Calculated properties

With HSE06 defect energies in mass action, we obtain for Al-doped 4H-SiC (10^19.5 cm⁻³) grown at 1850 °C with an anion share of 1 a log10 of the holes per cm³ of 18.31 and a supersaturation of -0.291 eV.

Calculations on WS2 (dopant: Ta, doping density: 10^20.6/cm³, growth: 1100 °C at anion share 0.8) with our DFT code (r2SCAN) yield a log10 of the holes per cm³ of 20.60 and a supersaturation of -0.167 eV.

Calculations on WSe2 (dopant: Nb, doping density: 10^20.65/cm³, growth: 1100 °C at anion share 0.76) with VASP (PBEsol with hybrid band edges) yield a log10 of the holes per cm³ of 20.65, an acceptor level of 0.139 eV and a supersaturation of -0.121 eV.

With VASP (PBEsol with hybrid band edges), we obtain for ZnTe (dopant: P, doping density: 10^17.4/cm³, growth: 420 °C at anion share 0.2) a log10 of the holes per cm³ of 17.33, a log10 of the compensating charge per cm³ of 13.8 and a supersaturation of -0.00978 eV.